At the r2SCAN level, ZrSn2SiO8 in Cm (remark: doubtful: it includes the strain energy of another functional's geometry) shows a formation energy per atom of -2.30 eV per atom.